DD-r2SCAN predicts that C_O in monoclinic HfO2 [P21/c] (on the O site with 4 Hf neighbours at a mean 2.20 Å, net spin 1 μB at charge +1 and 0 μB at charge 0, in a metastable form at charge +1) (remark: one charge is never the lowest (negative U); such values missed their lab check) has a ΔE_rel at q = +1, initial geometry q = 0 of 1.25 eV, a Huang–Rhys factor in charge state +1, starting from the geometry of charge state 0 of 34, an effective phonon frequency ħΩ for charge state +1 in the +1/0 configuration coordinate diagram of 31 meV, a ΔE_rel at q = 0, initial geometry q = +1 of 1.23 eV, a Huang–Rhys factor in charge state 0, starting from the geometry of charge state +1 of 35 and an effective phonon frequency ħΩ for charge state 0 in the +1/0 configuration coordinate diagram of 30 meV.